First-principles data

tetragonal SrMg5 in P4/mmm, No. 123, substitutional K on the Sr site, 1 in 9 by r²SCAN (remark: doubtful) => density of states within about 0.4 eV of the Fermi level 0.436 states/eV per atom
tetragonal WRhPt in I4mm, No. 107 by PBEsol => elastic Debye temperature 377.0 K